Calculated properties

r2SCAN+U gives ZnSc2CrO6 [P21/c] a ρ of 4.82 g/cm³ and an E_hull (compound itself excluded from the hull) of 43 meV per atom.
r2SCAN meta-GGA gives ZrRuO4 [P21/c] a ρ of 6.03 g/cm³, an E_hull (compound itself excluded from the hull) of 118 meV per atom and a cohesive energy per atom of 6.24 eV per atom.
r2SCAN meta-GGA gives Cs2KMoOF5 [I4mm] a ρ of 4.40 g/cm³, an E_hull (compound itself excluded from the hull) of 40 meV per atom and a cohesive energy per atom of 4.33 eV per atom.
r2SCAN meta-GGA gives YCuZnAs2 [P3m1] a ρ of 6.27 g/cm³, an E_hull (compound itself excluded from the hull) of 7 meV per atom and a cohesive energy per atom of 3.86 eV per atom.
r2SCAN+U+rVV10 predicts that NiZrSnO6 [P21212] has a ρ of 6.10 g/cm³ and an E_hull (compound itself excluded from the hull) of 117 meV per atom.
r2SCAN+rVV10 gives RuPoBr6 [Cm] (no spin) a ρ of 5.24 g/cm³ and a cohesive energy per atom of 2.64 eV per atom.
r2SCAN+U+rVV10 gives YCoSbO6 [P-1] a ρ of 6.13 g/cm³.
r2SCAN meta-GGA gives AlGe [Pbca] a ρ of 4.10 g/cm³, an E_hull (compound itself excluded from the hull) of 58 meV per atom and a cohesive energy per atom of 3.68 eV per atom.
r2SCAN meta-GGA predicts that La2ScN3 [P63/mmc] has a ρ of 5.27 g/cm³, an E_hull (compound itself excluded from the hull) of 189 meV per atom and a cohesive energy per atom of 5.93 eV per atom.
r2SCAN meta-GGA predicts that B2 CoAl [Pm-3m] has a ρ of 6.27 g/cm³, an E_hull (compound itself excluded from the hull) of -98 meV per atom, a cohesive energy per atom of 4.70 eV per atom and a density of states at the Fermi energy of 0.18 per eV per atom. Measurements on it find a density of 6.14 g/cm³ (B2, from lattice parameters).
r2SCAN meta-GGA gives WCu [P-1] a ρ of 14.88 g/cm³, an E_hull (compound itself excluded from the hull) of 54 meV per atom, a cohesive energy per atom of 5.88 eV per atom and a density of states at the Fermi energy of 0.34 per eV per atom.
r2SCAN meta-GGA gives Ho8Ir24B5 [Pm-3m] a ρ of 17.87 g/cm³, an E_hull (compound itself excluded from the hull) of 15 meV per atom and a density of states at the Fermi energy of 0.40 per eV per atom.